DFT results

LAK on r²SCAN geometries gives an In atom (bonded to 5 O and 1 H; to 6 O without the defect; 2.24 Å from the defect) at an O vacancy holding one H (charge -1; as H on metal; the missing O was bonded to 2 In and 1 Ga; nearest metals Ga at 1.9 Å, In at 2.3 Å, In at 2.5 Å, In at 3.6 Å and Ga at 3.7 Å) in In-Ga-O in the amorphous phase (In:Ga at. ratio 1:1) (remark: such values missed their lab check, which had only other elements; a learned potential made the glass; it may ionize in a larger cell; metals trap two of the electrons, and in HSE06 such forms are almost never as stable as charge +1) a C_Q(¹¹⁵In) of -352 MHz.

r2SCAN predicts that GaAs (F-43m) at a substitutional Sb doping level of 3.4×10²⁰ cm⁻³ (As-site dopant fraction x = 1.56%) (neutral dopants arranged periodically, fixed undoped r2SCAN cell, without spin-orbit interaction) (remark: not checked against measurements) has a height of the L valley above the bottom of the conduction band in the pure host of 0.410 eV and a doping-induced shift of the L valley relative to the conduction band edge of -0.011 eV.

r2SCAN predicts that Ir dissolved in Ta (space group Im3̄m, #229) (remark: this method missed its lab check) has an activation energy for interstitial diffusion at equilibrium, referenced to the most stable site of 4.65 eV.

TASK on r²SCAN geometries predicts that Nb-doped ZnO (P63mc, 1.39% of Zn sites substituted, 5.9×10²⁰ cm⁻³) (neutral dopant array, unrelaxed cell (undoped r2SCAN lattice), site symmetry m, SOC off) (remark: the same calculation in HSE06 missed its lab check; another form is close in energy, and other methods may prefer it) has a theoretical dopant-induced band-gap change ΔE_g between host-derived band edges of -0.033 eV.

r²SCAN+rVV10//rev-vdW-DF2 predicts that adsorbed Si₂H₆ on the Si-terminated CoSi₂(111) slab with a preadsorbed acac coverage of 3.4 nm⁻² (1.49 nm² cell, acac: acetylacetonate) (remark: the same calculation in rev-vdW-DF2 missed its lab check on clean surfaces; the layer has a lower arrangement that the search missed) has an energy of adsorption (negative = exothermic) of -0.26 eV.

HSE06 predicts that the lanthanum–zirconium complex (LaAl–ZrAl) in corundum (Al₂O₃) (charge 0, spin 1/2, about C3 symmetry, nucleus: Al with 6 O at 1.84 to 2.01 Å, 3.56 Å from the atom with the most spin, mean of 3 alike) (remark: the isotropic part lacks core polarization) has an isotropic hyperfine parameter a for ²⁷Al of 3.51 MHz and a ²⁷Al anisotropic hyperfine constant b (A∥ = a + 2b) of 0.55 MHz.

LAK on r²SCAN geometries predicts that AlSb (F-43m) at a substitutional Zn doping level of 5.4×10²⁰ cm⁻³ (Al-site dopant fraction x = 3.12%) (periodically arranged neutral impurities, cell dimensions from r2SCAN+rVV10 for the undoped crystal, no spin-orbit interaction) (remark: the same calculation in HSE06 missed its lab check) has a theoretical dopant-induced band-gap change ΔE_g between host-derived band edges of -0.045 eV.

HSE06 predicts that an ordinary O atom close to the interface between amorphous SiO₂ and the underlying β-Ga₂O₃(2̄01) (0.4 Å into the amorphous SiO2 from interface 1, total charge +1, reaction: O-H → H on another O, sought towards the channel's middle) (remark: one path at one site in one model; not checked against measurements) has an E_TS − E_FS of 0.45 eV.

RPBE//rev-vdW-DF2 predicts that the splitting of surface-bound WO₂Cl₂ into adsorbed WO₂Cl and one chlorine adatom on the silicon-terminated (112) face of tetragonal WSi₂ precovered with 7.2 hydrogen atoms per square nanometer (supercell area of 1.24 nm²) (remark: the saddle has no imaginary mode on a rigid slab; the layer rearranges into a higher form than its reference, and a lower one may exist) has a TS energy vs. gas-phase reactant of -0.51 eV and a transition-state energy relative to that on the clean surface, both referenced to the gas phase of 0.47 eV.

TASK gives V_Si + 2 H near the Si₄O₅N₂/Si(001) interface (z = 3.4 Å into Si, with z = 0 at interface 1) (remark: one site in one model; one charge is only metastable; the same calculation in HSE06 missed its lab check) a (+1/0) charge transition level above the Si VBM of -0.40 eV and a (-1/-2) charge transition level above the Si VBM of 1.30 eV.

r²SCAN-D4/SMD//B3LYP-D4 gives the aqueous oxidation of the Si-Sb bond of Si(OH)3-SbH2 (a cluster model of antimony-doped silicon) by peracetic acid (3 additional explicit water molecules, 1 M etchant, stepwise oxidation, alternative to the lowest pathway found) (remark: this method missed its lab check) a Gibbs free energy of activation ΔG‡ at 25 °C for the greatest climb from the reactants or any previously reached minimum of 59.0 kJ/mol.

r²SCAN+rVV10 gives a C atom (in C10H16, which has no bond to the surface; bonded to H and 3 C) of reacted Sr(C5Me5)2 (split into C10H15Sr (on O) and C10H16 (with H from the slab, with no bond to the surface)) on hydroxylated α-cristobalite SiO₂(101) (single silanols, 4.9 OH/nm²) (adsorbed at an areal density of 0.61/nm²) (remark: other products may be lower) a C–H bond length of 1.10 angstrom, a min. C-C bond distance of 1.51 angstrom, a longest C–C bond length of 1.53 angstrom and a vertical offset Δz from the highest non-H atom of the pre-adsorption surface of 2.8 angstrom.

HISS gives a tungsten dopant on a hafnium site (WHf) in HfO₂ (space group Pca2₁, #29) (N↑ − N↓ equivalent to 1 μB at q = +1 and 2 μB at q = 0) (remark: this method missed its lab check) a (+/0) donor level above the valence band of 3.86 eV and a (+/0) donor level below the conduction band of 3.11 eV.

DD-PBE0 on r²SCAN+rVV10 geometries predicts that perovskite SrZrO₃:La,N (1 La_Sr + 1 N_O per 8 f.u.) (unstressed, most stable arrangement identified, Pm space group) (remark: not checked against measurements) has a theoretical E_g of 4.51 eV.

RPBE//r²SCAN+rVV10 predicts that the reaction Sn(tfac)* + F* + Htfac(g) → Sn(tfac)2* + HF(g) (tfac = trifluoroacetylacetonate) at a top Sn atom (originally bonded to 5 O and 1 F) on fluorinated rutile SnO₂(110) surface with F coverage of 9.3 nm⁻² (1.29 nm² supercell) (remark: not checked against measurements; a state may be metastable; sensitive to the slab's thickness) has a reaction energy for uptake of the ligand of 2.44 eV.

r²SCAN+rVV10//rev-vdW-DF2 predicts that solid Mo(iPr-guan)(NtBu)2Cl (C2/c molecular solid, 4 f.u. in each primitive cell, hypothetical packing borrowed from the analogous tungsten compound) (remark: the same calculation in rev-vdW-DF2 missed its lab check on differences between like compounds) has a static sublimation energy without vibrational contributions of 136.9 kJ/mol and an enthalpy of sublimation at 298 K, estimated as the static sublimation energy minus 2RT of 131.9 kJ/mol.

r²SCAN+rVV10 gives the reaction O(surface) + H2S(g) → S(surface) + H2O(g) on initially bare bixbyite Y₂O₃(111) after replacing 0.5 O per nm² with S (1.94 nm² supercell) (remark: not checked against measurements) a coverage-averaged reaction energy, 0 → this coverage of -0.34 eV.

r2SCAN gives a Zn atom (bonded to 4 O; 3.64 Å from the defect) at an O vacancy (charge 0; the missing O was bonded to 2 Ga and 1 Zn; nearest metals Ga at 1.5 Å, Ga at 1.6 Å, Zn at 2.2 Å, Zn at 3.6 Å and Zn at 3.6 Å) in amorphous indium gallium zinc oxide with an atomic ratio of In:Ga:Zn = 1:4:1 (remark: not checked against measurements; a learned potential made the glass; with the core hole its sign may differ) an initial-state Zn 1s core-level binding energy shift relative to the Zn average in the defect-free film of 0.23 eV and an initial-state Zn 1s core-level binding energy shift relative to the same atom in the defect-free structure of 0.01 eV.

rev-vdW-DF2 predicts that the reaction Si2Cl6* → SiCl2SiCl3* + Cl* on Si-terminated tetragonal MoSi2(112) precovered with 4.8 I per nm² (1.24 nm² cell) (remark: the barrier may be too high, as the path starts above the reactants' lowest state; the surface itself rearranges; the layer rearranges into a higher form than its reference, and a lower one may exist) has a breaking Si-Cl bond distance at the TS of 2.14 angstrom, a magnitude of the TS imaginary frequency with the slab atoms held fixed of 88 cm-1, a q_Bader(ads) at the TS of -0.36 e and a zero-point vibrational energy correction to the forward reaction barrier of -0.02 eV.

ωB97X-D3(BJ) (ωB97X-V for some structures) predicts that the gas-phase protolysis Ni(dmap)2 + CH3OH → Ni(CH3O)(dmap) + Hdmap (Hdmap: 1-dimethylamino-2-propanol, dmap: 1-dimethylamino-2-propoxide) (remark: spin-contaminated) has an entropy of activation at 298 K with respect to the free reactants (singlet channel, 1 bar standard state) of -167.4 J/(mol K) and a ZPE correction to the singlet barrier height measured from the isolated reactants of -8.9 kJ/mol.

B3LYP-D4/C-PCM predicts that the aqueous cleavage of the Si-O bond of Si(OH)3-OSn(OH)3 (a cluster model of a silicate of Sn) by OH⁻ (3 further explicit waters, etchant at 1 mol/L, associative path) (remark: this method missed its lab check; the metal has fewer neighbors than in many solids, so may react far more easily than its film; the metal may hold too few waters; forms with a further bridge, which can be much lower, were left out) has a Gibbs free energy rise ΔG (25 °C, between the two barrier-defining points of ωB97M-V) of 89.7 kJ/mol.

r²SCAN with semicore states predicts that an In atom (bonded to 5 O at 2.05 to 2.24 Å) in In-Zn-O in the amorphous phase (In:Zn at. ratio 1:2) (pristine structure from quench run 4) (remark: such values missed their lab check, which had only other elements; a learned potential made the glass) has a C_Q(¹¹⁵In) of -145 MHz.

LAK ΔSCF on r²SCAN geometries gives an O atom (neighbours Ga at 1.82 Å (which has 4 O), Ga at 1.88 Å (4 O), In at 2.22 Å (6 O); 1.54 Å from the defect) at an O vacancy with one H 4.4 Å away (charge +1; as H on metal; the missing O was bonded to 2 Ga and 1 Zn; the metals nearest to the vacant site are Ga at 1.8 Å, Ga at 2.0 Å, Zn at 2.7 Å, Zn at 2.9 Å and Zn at 3.2 Å) in amorphous InGaZnO₄ generated with a cooling rate of 3 K/ps (remark: not checked against measurements; a learned potential made the glass; without the cell's charged background, about 0.2 eV higher per unit of positive charge) a XPS chemical shift ΔE_b of the O 1s level relative to its mean in the defect-free film of 0.62 eV.

r²SCAN+rVV10 with HSE06 band edges gives a germanium dopant on a selenium site (GeSe) in antimonselite (Sb₂Se₃) (4c Wyckoff site, 3 Sb neighbors at an average of 2.87 Å, chemical potentials referenced to the elemental phases (Δμ_i = 0)) (remark: not checked against measurements) a formation energy with the Fermi level at midgap of 1.59 eV and a q minimizing the formation energy E_f(q) at E_F = E_g/2 above the VBM of 0.00 e.